DFT results

At the DD-PBE0 on HSE06 geometries level, Sc on Hf's site next to a vacancy of O in monoclinic HfO2 (P21/c) (charge 0, spin 1/2, on the O site with 3 Hf at a mean 2.08 Å, about C1 symmetry, nucleus: Hf with 6 O at 2.04 to 2.22 Å, 3.43 Å from the atom with the most spin) (remark: hardly checked against measurements for such a metal; the orbital term is left out, and may be large; the isotropic part lacks core polarization) shows a ¹⁷⁷Hf isotropic hyperfine parameter a_iso of 83.4 MHz and a ¹⁷⁷Hf anisotropic hyperfine parameter b (A∥ = a + 2b) of 9.87 MHz.
At the ωB97X-D3(BJ) level, the oxidative addition [Rh(Me-amd)(CO)] + HBr → [RhH(Me-amd)Br(CO)] in the gas phase (Me-amd: N,N'-dimethylacetamidinate) shows a ΔS_rxn at 298 K and 1 bar of -149.2 J/(mol K) and a zero-point energy correction to the reaction enthalpy of 9.1 kJ mol⁻¹.